When LuInGa2N4 (P3m1, #156) is calculated with PET-OMat-S (machine-learned potential) (remark: without LO-TO splitting), the maximum zone-center phonon frequency (no LO-TO splitting) is 636 cm⁻¹. We ran PBEsol on Cu2HgBrCl2I (P1, #1) and found that its lowest optical-branch frequency at the BZ center (negative for an imaginary mode) is 29.07 cm⁻¹. We ran r2SCAN on Ta2Mo2GeSi (P4mm) and found that its ΔEf is -0.26 eV per atom. We ran MS1 on SrBa2Br5Cl (Cm, #8) (remark: doubtful: it includes the strain energy of another functional's geometry) and found that its ΔEf is -2.47 eV per atom. We ran optB86b-vdW on Nb8Ga (Fmmm, #69) and found that its density of states within about 0.2 eV of the Fermi energy is 0.946 states/eV per atom. When ReB (Pnma) is calculated with HSE06 (remark: without LO-TO splitting), the maximum zone-center phonon frequency (no LO-TO splitting) is 754 cm⁻¹. When rock-salt indium phosphide is calculated with LDA, the B0 is 89 GPa. Experimentally, InP (Fm-3m) has a bulk modulus of 130 GPa (NaCl, high-pressure phase, extrapolated to zero pressure, ADXD). We ran HSE06 on HfScB4 (P6/mmm, #191) and found that its ΔEf is -1.01 eV per atom. When Cd6Hg2Se5Te3 (P3m1, #156) is calculated with HSE06, the atomic volume is 31.4 Å3/atom. We ran HSE06 on Be2Zr (P6/mmm, #191) and found that its calculated VBM–CBM gap is 0.00 eV. We ran r2SCAN on yttrium(III) selenide (C2/c, #15) and found that its calculated VBM–CBM gap is 1.73 eV. We ran HSE06 on ScGeSbTe4 (R3m, #160) (+3% (0001) biaxial strain) and found that its calculated minimum direct band gap is 0.477 eV. When ZrTi5AgIn (Pmm2, #25) is calculated with r2SCAN, the atomic volume is 18.1 Å3/atom. We ran PBEsol on Cd7Se5Te2 (R-3m, #166) and found that its calculated VBM–CBM gap is 0.00 eV. When Li2TlAlSe4 (I-4, #82) (-1% (001) biaxial strain) is calculated with PBEsol+D3(BJ), the calculated VBM–CBM gap is 1.58 eV. We ran HSE06 on Au3Ag2 (C2/m, #12) (-2.4% (001) biaxial strain) and found that its atomic volume is 17.3 Å3/atom. We ran HSE06 on Sr3La4O9 (R32) (on the lattice of Ba3La4O9) and found that its calculated VBM–CBM gap is 4.43 eV. We ran r2SCAN on TiPt2 (Cmcm, #63) and found that its Debye temperature from elastic constants is 209.9 K. When Rb4ZnP2 (R-3m, #166) is calculated with MACE-MPA-0 (machine-learned potential), the lowest optical-branch frequency at the BZ center (negative for an imaginary mode) is 37.88 cm⁻¹. When D022 NbNi3 (+1% uniaxial strain parallel to [110]) is calculated with vdW-DF-cx, the lowest optical-branch frequency at the BZ center (negative for an imaginary mode) is 160.0 cm⁻¹. We ran LDA on Ge3Si11 (R3m, #160) (uniaxially strained by +2.4% along [1-100], zero transverse strain) and found that its calculated minimum direct band gap is 0.846 eV. We ran LDA on Mg2CdZnO4 (Cm, #8) (ε_biax = +1% in the (001) plane, all other strains zero) and found that its calculated minimum direct band gap is 1.207 eV. We ran r2SCAN+rVV10 on WTlOBr4 (C2/m, #12) (+1.6% (100) biaxial strain) (remark: without LO-TO splitting) and found that its maximum zone-center phonon frequency (no LO-TO splitting) is 383 cm⁻¹. When Mg3ZnZr4Bi4 (I4mm) is calculated with optB86b-vdW (remark: doubtful: it includes the strain energy of another functional's geometry), the ΔE_mix vs. P4/nmm MgZrBi and P4/nmm ZnZrBi is 6.360 meV atom⁻¹.